Computed values

amorphous gallium-zinc oxide (1:5 Ga:Zn), Zn atom (bonded to 4 O; 2.95 Å from the defect) at an O vacancy holding one H (charge -1; as H on metal; the missing O was bonded to 1 Ga and 2 Zn; nearest metals Ga at 1.5 Å, Zn at 1.5 Å, Zn at 1.9 Å, Zn at 3.1 Å and Zn at 3.2 Å); r2SCAN (remark: such values missed their lab check; a learned potential made the glass; it may ionize in a larger cell; metals trap two of the electrons, and in HSE06 such forms are almost never as stable as charge +1); ⁶⁷Zn NQCC (C_Q) -31.1 MHz; asymmetry parameter η of the electric field gradient tensor 0.36
a-In–Ga–Zn–O with cation ratio In:Ga:Zn = 4:2:3, Zn atom (bonded to 4 O; 2.98 Å from the defect) at an O vacancy holding one H (charge -1; as H on metal; the missing O was bonded to 1 In, 1 Ga and 1 Zn; nearest metals Ga at 1.8 Å, Zn at 2.5 Å, In at 2.6 Å, Zn at 3.0 Å and In at 3.5 Å); r2SCAN (remark: such values missed their lab check; a learned potential made the glass; it may ionize in a larger cell; metals trap two of the electrons, and in HSE06 such forms are almost never as stable as charge +1); ⁶⁷Zn NQCC (C_Q) 53.8 MHz; asymmetry parameter η of the electric field gradient tensor 0.26
InGaZnO4 quenched into the amorphous state at 3 K ps⁻¹, Zn atom (bonded to 4 O; to 5 O without the defect; 2.64 Å from the defect) at an O vacancy (charge +2; the missing O was bonded to 2 In and 1 Ga; nearest metals Ga at 2.3 Å, In at 2.5 Å, Zn at 2.6 Å, In at 2.9 Å and Zn at 3.2 Å); HSE06 on r2SCAN geometries (remark: such values missed their lab check; a learned potential made the glass; includes a lasting rearrangement of the glass); ⁶⁷Zn NQCC (C_Q) 36.4 MHz
a-In–Ga–Zn–O with cation ratio In:Ga:Zn = 1:3:6, Zn atom (neighbours O at 1.93, 1.98 and 2.00 Å; H at 1.62 Å; nearest metal Zn at 2.72 Å; 1.62 Å from the defect) at an O vacancy holding one H (charge -1; as H on metal; the missing O was bonded to 1 Ga and 3 Zn; nearest metals Zn at 1.9 Å, Zn at 2.0 Å, Ga at 2.1 Å, Zn at 2.7 Å and Ga at 2.8 Å); r2SCAN (remark: such values missed their lab check; a learned potential made the glass; metals trap two of the electrons, and in HSE06 such forms are almost never as stable as charge +1; the sign means little, as η is near 1); ⁶⁷Zn NQCC (C_Q) -17.0 MHz; asymmetry parameter η of the electric field gradient tensor 0.93